Ag1 O8 W2 Y1 (11-1) (No. 12), a half-occupied layer of O termination above a half-occupied layer of O and Ag, from the bulk band edges
functional: HSE06
EA: 4.08 eV